When the point defect V(Al)⁰ in hexagonal close-packed Al (48-atom cell) is calculated with PBEsol, the mean radial shift ⟨Δr⟩ of the defect's first neighbours (negative if inward) is -0.044 Å and the maximum displacement of a host atom from its unrelaxed position is 0.049 Å. When ZrPbSeS2 (Pm) is calculated with rev-vdW-DF2, the atomic volume is 26 Å^3/atom. When Mg2GeSiO6 (R3) is calculated with PBEsol, the length of lattice vector a is 4.872 Å and the c is 13.67 Å. When a (10-10) film of ZnO (about 14 Å thick, with Cd for the outermost Zn) is calculated with PBE, the average nearest-neighbour interatomic distance is 1.997 Å, the thickness between the outermost atoms is 12.61 Å and the nearest-neighbour distance from a substitution site to the rest of the slab is 2.102 Å.